When BaMgAu2Zn2 [No. 12] is calculated with vdW-DF-cx, the DOS within ~0.4 eV of E_F is 0.451 states/eV per atom.
We ran N12 on ordered Ta0.5Nb1.5BC [No. 8] and found that its DOS within ~0.4 eV of E_F is 0.376 states/eV per atom.
We ran BEEF-vdW on ScInTe2 [No. 12] and found that its DOS within ~0.4 eV of E_F is 0.403 states/eV per atom.
When Nb2VBi [P4/mmm] is calculated with OFR2, the DOS within ~0.4 eV of E_F is 0.713 states/eV per atom.
When SrLa2CSn [No. 123] is calculated with BEEF-vdW, the DOS within ~0.4 eV of E_F is 0.391 states/eV per atom.
When Nb4VCrC2N4 [No. 8] is calculated with HSE06 hybrid DFT, the DOS within ~0.4 eV of E_F is 0.260 states/eV per atom.
We ran r2SCAN meta-GGA on BaLaPd2P2 [No. 12] and found that its DOS within ~0.4 eV of E_F is 0.274 states/eV per atom.
We ran HSE06 hybrid DFT on ordered Ag5Si0.5Ge0.5 [No. 44] and found that its DOS within ~0.4 eV of E_F is 0.290 states/eV per atom and its enthalpy of mixing ΔH_mix from the P-62m end members Ag5Si and Ag5Ge is 0.557 meV/atom.
When RhPt5 [No. 10] is calculated with HSE06 hybrid DFT, the DOS within ~0.4 eV of E_F is 1.168 states/eV per atom.
When ordered NbAs0.125P0.875 [No. 35] (P = 12 GPa) is calculated with GGA-PBEsol, the DOS within ~0.4 eV of E_F is 0.224 states/eV per atom.
When CaCdCu4O6 [No. 25] is calculated with DFT-LDA, the DOS within ~0.4 eV of E_F is 0.286 states/eV per atom.
When Hf3Rh3Ni2B [No. 189] is calculated with r2SCAN meta-GGA, the DOS within ~0.4 eV of E_F is 0.422 states/eV per atom.
When iridium(IV) oxide [No. 205] is calculated with vdW-DF3-opt2, the DOS within ~0.4 eV of E_F is 0.629 states/eV per atom.
When silver(II) trifluoromethanesulfonate [No. 2] is calculated with HSEsol, the DOS within ~0.4 eV of E_F is 0.097 states/eV per atom.
We ran HSE06 hybrid DFT on CoNi2Ru [No. 139] and found that its DOS within ~0.4 eV of E_F is 0.893 states/eV per atom and its enthalpy of mixing ΔH_mix from the P4/mmm end members CoNi3 and CoRu3 is 430.7 meV/atom.
When Ca2La4Pd3Pt3 [I4/mmm] is calculated with TM, the DOS within ~0.4 eV of E_F is 0.593 states/eV per atom.
We ran HSE06 hybrid DFT on SrAuIn [P-1] and found that its DOS within ~0.4 eV of E_F is 0.441 states/eV per atom.
When V2RhPt [P4/mmm] is calculated with r2SCAN meta-GGA, the DOS within ~0.4 eV of E_F is 0.842 states/eV per atom.
We ran r2SCAN meta-GGA on Li3EuBi2S6 [C2/m] and found that its DOS within ~0.4 eV of E_F is 0.396 states/eV per atom, its spin polarization around the Fermi energy is 48.35 % and its largest single-site spin moment (m_max) is 6.418 Bohr magnetons.
When tantalum digermanide [No. 140] is calculated with vdW-DF3-opt2, the DOS within ~0.4 eV of E_F is 0.599 states/eV per atom.
We ran TM on YAg2In [No. 139] and found that its DOS within ~0.4 eV of E_F is 0.349 states/eV per atom.
We ran DFT-LDA on V2MoCo9 [P-3m1] and found that its DOS within ~0.4 eV of E_F is 0.993 states/eV per atom.
We ran GGA-PBEsol on AlCd [No. 187] (periodic 3/3 multilayer) and found that its DOS within ~0.4 eV of E_F is 0.381 states/eV per atom.
When Sc6Ru2Li3Ag [I4mm] is calculated with r²SCAN+rVV10, the DOS within ~0.4 eV of E_F is 0.758 states/eV per atom and the enthalpy of mixing ΔH_mix from the P4/mmm end members Sc3RuAg2 and Sc3RuLi2 is -14.66 meV/atom.
When La6ZnGaIn4 [I4/mmm] is calculated with HSE06 hybrid DFT, the DOS within ~0.4 eV of E_F is 0.506 states/eV per atom, the highest phonon frequency at q = 0 for the cell used in the calculation is 157.3 1/cm and the enthalpy of mixing ΔH_mix from the P4/mmm end members La3ZnIn2 and La3GaIn2 is -9.257 meV/atom.
When mercuric peroxide [No. 205] is calculated with WC, the DOS within ~0.4 eV of E_F is 0.313 states/eV per atom.
We ran optB88-vdW on MnAu4 [No. 12] (remark: not the ground state) and found that its DOS within ~0.4 eV of E_F is 0.404 states/eV per atom and its largest single-site spin moment (m_max) is 3.868 Bohr magnetons. Measurements on MnAu4 (I4/m) find an ordered moment of 4.15 μB (for Mn, ordered alloy).
We ran r²SCAN+SOC on TaPt4 [I4/m] and found that its DOS within ~0.4 eV of E_F is 0.877 states/eV per atom.
We ran HSE06 hybrid DFT on YFe2Si2 [No. 69] and found that its DOS within ~0.4 eV of E_F is 0.382 states/eV per atom and its highest phonon frequency at q = 0 for the cell used in the calculation is 455.7 1/cm.
We ran HISS on SrCaP [P2/m] and found that its DOS within ~0.4 eV of E_F is 0.391 states/eV per atom.
We ran DFT-LDA on cobalt digermanide [No. 225] and found that its DOS within ~0.4 eV of E_F is 0.502 states/eV per atom and its highest phonon frequency at q = 0 for the cell used in the calculation is 247.9 1/cm.
We ran HSE06 hybrid DFT on RhNiCu2 [No. 25] and found that its DOS within ~0.4 eV of E_F is 0.355 states/eV per atom, its spin polarization around the Fermi energy is -25.59 % and its largest single-site spin moment (m_max) is 1.090 Bohr magnetons.